Calculations on Mg substituting for Si complexed with Sc substituting for Si in 4H-silicon carbide [P6₃mc] (4H polytype, charge 0, spin 3/2, on the hexagonal site of Si and the quasi-cubic site of Si, about Cs symmetry, nucleus: Sc with 4 C at 2.10 to 2.15 Å, part of the defect, 2.1 Å from the atom with the most spin) with HSE06 (remark: transition-metal guests' couplings missed their lab check; the ground state is unsure) yield a principal ⁴⁵Sc hyperfine value (smallest in size) of 3.75 MHz, a principal ⁴⁵Sc hyperfine value (middle in size) of 3.99 MHz, a principal ⁴⁵Sc hyperfine value (largest in size) of 26.9 MHz and a core-polarization part of the isotropic ⁴⁵Sc hyperfine coupling of -3.43 MHz.

With HSE06, we obtain for F substituting for O complexed with Sc substituting for Zr in monoclinic zirconia (charge +1, spin 1/2, on the O site with 3 Zr at a mean 2.09 Å, about C1 symmetry, nucleus: Sc with 6 O at 2.08 to 2.22 Å and 1 F at 2.19 Å, part of the defect, 2.16 Å from the atom with the most spin) (remark: transition-metal guests' couplings missed their lab check) a principal ⁴⁵Sc hyperfine value (smallest in size) of -11.5 MHz, a principal ⁴⁵Sc hyperfine value (middle in size) of -11.9 MHz, a principal ⁴⁵Sc hyperfine value (largest in size) of -12.6 MHz and a core-polarization part of the isotropic ⁴⁵Sc hyperfine coupling of 1.02 MHz.